Simulation summary

R3m KNO3(11-20) on F-43m ZnTe(110); r²SCAN+rVV10 with HSE06 band edges; valence-band offset (KNO₃ minus ZnTe): -3.69 eV; conduction-band offset (KNO₃ minus ZnTe): -0.666 eV
I4/m Ba2CaWO6(001) on F-43m InP(100), fit 2; r²SCAN+rVV10 with HSE06 band edges; valence-band offset (Ba₂CaWO₆ minus InP): -2.27 eV; conduction-band offset (Ba₂CaWO₆ minus InP): 0.588 eV
SrO₂(001) [I4/mmm]/AlN(101̄0) [P6₃mc] heterojunction; r²SCAN+rVV10 with HSE06 band edges; valence-band offset (SrO₂ minus AlN): -0.0805 eV; conduction-band offset (SrO₂ minus AlN): -1.02 eV
ZnSe(110) [F4̄3m]/ZnCN₂(110) [I4̄2d] heterojunction; r²SCAN+rVV10 with HSE06 band edges; valence-band offset (ZnSe minus ZnCN₂): 1.14 eV; conduction-band offset (ZnSe minus ZnCN₂): -1.43 eV
I41/a SrMoO4(112) on P21/c La2SiO5(100); r²SCAN+rVV10 with HSE06 band edges; valence-band offset (SrMoO₄ minus La₂SiO₅): -0.521 eV; conduction-band offset (SrMoO₄ minus La₂SiO₅): -1.58 eV
LuNiSb(110) [F4̄3m]/KPrS₂(101̄4) [R3̄m] heterojunction; r²SCAN+rVV10 with HSE06 band edges (remark: 4f levels left out); valence-band offset (LuNiSb minus KPrS₂): 2.33 eV; conduction-band offset (LuNiSb minus KPrS₂): -0.405 eV
K₂O(110) [Fm3̄m]/MgO(100) [Fm3̄m] heterojunction; r²SCAN+rVV10 with HSE06 band edges; valence-band offset (K₂O minus MgO): 1.55 eV; conduction-band offset (K₂O minus MgO): -1.92 eV
Fd-3m Si(110) on R-3m B6P(01-12); r²SCAN+rVV10 with HSE06 band edges; valence-band offset (Si minus B₆P): 1.52 eV; conduction-band offset (Si minus B₆P): -0.564 eV